Simulation summary

We ran PBE0-D3(BJ)//ωB97X-D3(BJ) on gaseous GaMe2(NiPr2) (name: (diisopropylamido)dimethylgallium) (remark: not checked against measurements; the ion is at best metastable) and found that its adiabatic electron affinity EA_ad is -0.18 eV and its vertical photodetachment energy of the anion is 0.61 eV.
When the gas-phase reaction of WF₆ with (CH₃)₂NNH₂ to form W(CH₃N(CH₃)NH)F₅ by proton transfer and HF elimination is calculated with ωB97X-D3(BJ), the entropy change of the reaction at 298 K and 1 bar is -15.2 J/(mol K) and the ΔZPE of reaction is -7.4 kJ mol⁻¹.